{"compound": "ThZnN2", "space_group": "No. 166", "method": "r2SCAN+rVV10", "D_calc [g/cc]": 7.47, "E_compound − E_competing phases [meV per atom]": -4, "atomisation energy per atom [eV atom⁻¹]": 5.57}
{"compound": "BiCsO2", "space_group": "No. 164", "method": "r2SCAN", "volume [Å^3/atom]": 23.6}
{"compound": "TaReP", "space_group": "Pnma", "method": "PBEsol", "volume [Å^3/atom]": 14.3}
{"compound": "NbCuCl6", "space_group": "No. 146", "method": "r2SCAN+D4", "D_calc [g/cc]": 3.12, "E_compound − E_competing phases [meV per atom]": 7}